Q: What does HSE06 give for Na3AlAs2 [Ibam]?
A: The computed E_gap is 1.7 eV.

Task: estimate the HSE06 result for Rb2Na2BaP2 [R-3m].
Answer: computed E_gap 1.4 eV

Task: estimate the LDA result for LiSr2AuSb2 [P-6m2].
Answer: computed E_gap 0.0 eV

Q: What does HSE06 give for KCuO [Cmcm]?
A: The computed E_gap is 2.4 eV.

Task: estimate the HSE06 result for RbMoO3Cl [Cm].
Answer: computed E_gap 3.7 eV

Q: What does r2SCAN+rVV10 give for TiAs2O5 [Cc]?
A: The computed E_gap is 3.5 eV.

Q: What does r2SCAN give for Zr2AlO [P6_3/mmc]?
A: The computed E_gap is 0.0 eV.

Q: What does r2SCAN+rVV10 give for SrIrAs [Pnma]?
A: The computed E_gap is 0.0 eV.

Q: What does DD-RSH-CAM with spin-orbit coupling give for LiCu3S2 [P-4m2]?
A: The computed E_gap is 1.5 eV.

Q: What does HSE06 give for α-TiNI?
A: The computed E_gap is 0.6 eV.

In the lab, ZnIn2S4 (R3m) shows a band gap of 2.86 eV (300 K, direct, allowed, optical).
Q: What does DD-r2SCANH with spin-orbit coupling give for rhombohedral ZnIn2S4?
A: The computed E_gap is 1.4 eV.

Task: estimate the PBE result for Re2Cu [P6_3/mmc].
Answer: computed E_gap 0.0 eV